Calculated properties

| crystal | system | functional | remark | IIR per cell (E ⊥ surface) [km/mol] |
|---|---|---|---|---|
| hydroxylated α-cristobalite SiO2(101) (single silanols, 4.9 OH/nm²) | band of the Si-O stretch of OH bonded to Si (mixed with the motion of the slab's own bonds; the higher in wavenumber of 2 such; 2 modes per cell) at the reacting site after the step O-SiMe3* + HfCl4 → O-HfCl3* + SiMe3Cl (earlier: SiMe3(NMe2) binds at O-H and loses NMe2 as HNMe2), cell covering 1.6 square nanometres | PBEsol | not checked against measurements; the product may have lower forms | 4.6 |